Computed values

At the PBEsol+SOC level, Nb₂VAu₉ (space group P3̄m1, no. 164) shows a maximum magnitude of the site-projected orbital moment of 0.069 μ_B.

According to PBEsol+SOC, Ni₂CuAgC₈N₈ (space group Amm2, no. 38) has a maximum magnitude of the site-projected orbital moment of 0.030 μ_B.